Calculated properties

1. oxygen vacancy (V_O) in amorphous indium gallium oxide with In:Ga = 1:1, 180-atom cell, configuration 4, Fermi energy at the conduction band edge, ½O₂ reference: DD-PBE0 (remark: a learned potential made the glass; not checked against measurements; corrected for the glass's own relaxation) E_f + Em (lowest formation energy, long-range migration barrier), q = +2 4.54 eV